N2 adsorbed on the (0001) face of ruthenium already covered with 1.9 cyclopentadienyl ligands per square nanometer, 1.59 nm² cell by optB88-vdW//rev-vdW-DF2 (remark: the same calculation in rev-vdW-DF2 missed its lab check on clean surfaces; the clean surface's cell may differ in width) -> change in adsorption energy from the clean surface (positive if weaker) -0.12 eV
H2O(ads) on (CH3)3CN-precovered Mo(321) with a (CH3)3CN areal density of 3.0 × 10^14 cm⁻², 1.67 nm² cell by rev-vdW-DF2 (remark: this method missed its lab check on clean surfaces; the layer rearranges into a lower form than its reference; the search may have missed a lower arrangement of the layer; the clean surface's cell may differ in width) -> change in adsorption energy from the clean surface (positive if weaker) 0.08 eV
HCOO adsorbed on Ir(211) precovered with 1.6 (MeCp) per nm², 1.82 nm² cell by rev-vdW-DF2 (remark: this method missed its lab check on clean surfaces; the clean surface's cell may differ in width) -> change in adsorption energy from the clean surface (positive if weaker) 0.00 eV
CH3 adsorbed on Rh(111) precovered with 1.3 hfac per nm², 1.57 nm² cell, hfac: hexafluoroacetylacetonate by r²SCAN+rVV10//rev-vdW-DF2 (remark: the same calculation in rev-vdW-DF2 missed its lab check on clean surfaces; the slab's lower magnetic state isn't used; the clean surface's cell may differ in width) -> change in adsorption energy from the clean surface (positive if weaker) -0.11 eV